crystal & symmetry & case & theory & result & observed \\
\hline
NdScI3 & C2/m & - & r2SCAN+rVV10 & mean atomic volume 36.3 Å³ per atom & - \\
Te4 Ti1 Zr1 & P2/m & - & vdW-DF3-opt2 & mean atomic volume 27.9 Å³ per atom & - \\
C3 Ta2 Zr1(01-12) surface & P-3m1 & - & r2SCAN & E$_{surf}$ 1.73 J/m^2 & - \\
cinnabar-type HgSe & P3221 & - & DD-RSH-CAM with spin-orbit coupling & calculated E$_{g}$ 1.46 eV & HgSe (F-43m): band gap = 0.0 eV (zero-gap material) \\
Cd2Sn2AsP3 & C2 & - & HSE06 & calculated smallest direct band-gap energy E$_{g}$,dir 0.97 eV; calculated SOC-corrected band gap 0.94 eV & - \\
Mg1 N1 Ti3 & Pm-3m & - & r2SCAN & crystallographic density D$_{x}$ 4.14 g/cc; energy relative to competing phases 97 meV atom⁻¹; cohesive energy 4.89 eV/atom; N(E$_{F}$) 0.59 per eV per atom & - \\
BeInGaSe4 & I-4 & - & r2SCAN+rVV10 & magnetic moment per atom 0.00 μB per atom & - \\
As2 Mg1 O8 Zn2 & P2$_{1}$/c & - & r2SCAN & crystallographic density D$_{x}$ 4.20 g/cc; energy relative to competing phases -7 meV atom⁻¹; cohesive energy 4.32 eV/atom & - \\
B4 Fe2 Ti1(110) surface & Immm & - & r2SCAN & E$_{surf}$ 2.43 J/m^2 & - \\
Au1 Hg1 Lu2 & Fm-3m & - & r2SCAN & mean atomic volume 22.6 Å³ per atom & - \\
I3 Ru1 Y3 & P2$_{1}$/m & - & r2SCAN, with independent particles & extinction coefficient k of the film at 365 nm 1.30; film refractive index at 365 nm 2.55 & - \\
Cd1 Mg3 O4 & Pmn2$_{1}$ & - & phonons at Γ and the response to a field (r2SCAN) & ε$_{static}$ as supplied to AMSET 6.6; effective polar optical phonon energy ħω_po 73 meV & - \\
K4Hf5O12 & P-3m1 & temperature: 300, mass of: K, mass: 133.0 & Boltzmann equation in r2SCAN, with K's mass set to 133 & average lattice thermal conductivity at room temperature (BTE, r2SCAN) with the atomic mass of one element changed 3.19 W/(m K); largest eigenvalue of κ$_{lat}$ (r2SCAN, phonon BTE, T = 300 K, one element's mass altered) 3.69 W/(m K); smallest principal component of the lattice thermal conductivity tensor at room temperature from the Boltzmann transport equation with r²SCAN and a modified mass for one element 2.20 W/(m K); r2SCAN-BTE phonon thermal conductivity anisotropy factor (highest/lowest direction) at room temperature after changing the atomic mass of one element 1.68; direction-averaged κ$_{L}$ at room temperature without isotope scattering (r2SCAN phonon BTE, modified atomic mass for one element) 3.21 W/(m K); mean phonon Γ/ω at room temperature (r2SCAN BTE, atomic mass of one species altered) 2.79 % & - \\
Sc6 Se5 Si1 & C2/m & - & r2SCAN & mean atomic volume 20.5 Å³ per atom & - \\
Ca3 Cu4 Zn4(121) surface & Immm & - & r2SCAN & electron work function 3.40 eV & - \\
K2Mg2O3 & P21/c & - & r2SCAN & crystallographic density D$_{x}$ 2.77 g/cc; energy relative to competing phases 23 meV atom⁻¹; cohesive energy 4.13 eV/atom & - \\
Ga4 Hg1 Sb4 Te1 & R3m & - & r2SCAN & r2SCAN phonon thermal conductivity in the a direction at room temperature from Boltzmann transport theory 4.56 W/(m K); b-axis lattice thermal conductivity at room temperature from the Boltzmann transport equation with r2SCAN 4.56 W/(m K); lattice thermal conductivity κ$_{L}$ in the c direction at room temperature from the phonon BTE with the r2SCAN functional 1.14 W/(m K); phonon mean free path at 50% cumulative lattice thermal conductivity at room temperature (BTE, r2SCAN) 27.1 nm; mean κ$_{lat}$ at room temperature with no phonon–isotope scattering (r2SCAN phonon BTE) 3.47 W/(m K); relative weight of four-phonon processes in the scattering of heat-conducting phonons at room temperature (r2SCAN Boltzmann transport) 21.2 % & - \\
beta-NaFeO2-type LiInSe$_{2}$ & - & - & r2SCAN+rVV10 & formation enthalpy -1.03 eV/atom & - \\
BaPdSi2 & Pmmn & - & r2SCAN & mean atomic volume 22.9 Å³ per atom & - \\
Ag1 Pb1 S3 Sb1 & P2$_{1}$/c & - & r2SCAN+rVV10 & G 15 GPa; Young's modulus 40 GPa & - \\
P6 Pd5 Sr4 Zn1 & C2/m & - & r2SCAN & calculated E$_{g}$ 0.00 eV & - \\
Fe1 Li2 O12 Sc1 Si4 & C2 & - & r2SCAN+U, with HSE06's ε∞ & maximum thickness-mode coupling k_t² for longitudinal bulk acoustic waves 0.2 %; highest longitudinal piezoelectric g constant 13.6 mV m/N; maximum energy harvesting figure of merit e$_{31}$,f²/ε 0.2 GPa; maximum thickness-shear electromechanical coupling coefficient k² 0.3 % & - \\
As2 Cd1 Ge1 K1 & P-1 & - & HSE06 & calculated E$_{g}$ 1.33 eV & - \\
YB12 & Fm-3m & - & r2SCAN & crystallographic density D$_{x}$ 3.46 g/cc; energy relative to competing phases -13 meV atom⁻¹; cohesive energy 6.27 eV/atom; N(E$_{F}$) 0.07 per eV per atom & density = 3.442 g/cm³ (UB12 type) \\